With GGA-PBEsol, we obtain for the (100) surface of NaCdPS4 in I-4 (12.8 Å film) an ionization potential (IP) of 6.03 eV. With HSEsol, we obtain for the (001) KHSe$_3$ surface in P$\bar{1}$, #2 (6.3 Å slab) an ionization potential (IP) of 5.67 eV. Calculations on a 2D slab of ScSb$_5$Se$_6$Te$_3$ in Cm, #8 (1L) with TM (remark: doubtful) yield an ionization potential (IP) of 4.73 eV. Calculations on the (110) antifluorite magnesium germanide surface (13.5 Å slab) with rSCAN yield an ionization potential (IP) of 4.06 eV. With BEEF-vdW, we obtain for the (110) surface of CsVCl6 in F-43m (7.1 Å film) an ionization potential (IP) of 7.44 eV. Calculations on the (10$\bar{1}$1) BaMg$_2$P$_2$O$_8$ surface in P$\bar{3}$, #147 (8.0 Å slab) with GGA-PBEsol yield an ionization potential (IP) of 6.25 eV. Calculations on the (100) Pb$_2$SnSSe$_2$ surface in Imm2, #44 (8.4 Å slab) with GGA-PBEsol yield an ionization potential (IP) of 4.43 eV. With DFT-LDA, we obtain for the (101) surface of Pb2SSe in P4/nmm (12.3 Å film) an ionization potential (IP) of 4.83 eV. Calculations on a thin (10$\bar{1}$0)-oriented layer of RbVBr$_3$ (approx. thickness 13 Å, Na instead of the outermost Rb) with GGA-PBEsol yield an ionization potential (IP) of 3.26 eV. Calculations on a 2D slab of HfNAt with r2SCAN meta-GGA yield an ionization potential (IP) of 5.35 eV. Calculations on the (110) surface of CdF2 in P42/mnm (10.8 Å film) with GGA-PBEsol yield an ionization potential (IP) of 7.91 eV. In experiments on CdF2 (Fm-3m), the ionisation energy is 11.7 eV (photoemission threshold, UPS). With DFT-LDA, we obtain for the (100) Ca$_2$CdAs$_2$ surface in Cmc2$_1$, #36 (8.6 Å slab) an ionization potential (IP) of 4.19 eV. With mTASK, we obtain for the (11$\bar{2}$0) GaBN$_2$ surface in P3m1, #156 (7.2 Å slab) an ionization potential (IP) of 5.01 eV. Calculations on a thin (10$\bar{1}$1)-oriented layer of AlP$_3$ (thickness: approx. 10 Å) with HSE06 hybrid DFT (remark: doubtful: this k-mesh is coarse for a metal) yield an ionization potential (IP) of 4.93 eV. With BEEF-vdW, we obtain for the (001) lead dioxide surface in Pnma, #62 (11.3 Å slab) an ionization potential (IP) of 7.87 eV. Calculations on the (100) surface of SrBe2N2 in I4/mcm (11.2 Å film) with r2SCAN+rVV10 yield an ionization potential (IP) of 4.92 eV. With DFT-LDA, we obtain for the (001) KNaZnO$_2$ surface in C2/c, #15 (6.7 Å slab) an ionization potential (IP) of 4.11 eV. Calculations on a 2D slab of PtSSe in P$\bar{3}$m1, #164 (4L) with optB88-vdW yield an ionization potential (IP) of 5.55 eV. Calculations on the (100) ordered Ga$_{0.2}$Al$_{0.8}$P$_{0.4}$As$_{0.6}$ surface in I$\bar{4}$m2, #119 (5.9 Å slab) with r2SCAN+rVV10 yield an ionization potential (IP) of 5.67 eV. Calculations on a 2D slab of Cu$_2$MoCl$_6$ with HSE06 hybrid DFT yield an ionization potential (IP) of 6.85 eV. Calculations on the (010) CaBi$_2$O$_4$ surface in Fdd2, #43 (11.9 Å slab) with HSE06 hybrid DFT yield an ionization potential (IP) of 4.57 eV. Calculations on the (11$\bar{2}$0) NaBeP surface in P$\bar{6}$m2, #187 (3.7 Å slab) with GGA-PBEsol yield an ionization potential (IP) of 3.47 eV. Calculations on the (10$\bar{1}$0) CdSnS$_2$ surface in P6$_3$mc, #186 (14.1 Å slab) with GGA-PBEsol (remark: doubtful: the cells may differ in a second way, such as a distortion that only some of them made, so their differences needn't come from the stated change) yield an ionization potential (IP) of 4.91 eV. Calculations on the (010) In$_3$AlN$_3$P surface in Cm, #8 (7.1 Å slab) with GGA-PBEsol yield an ionization potential (IP) of 4.34 eV.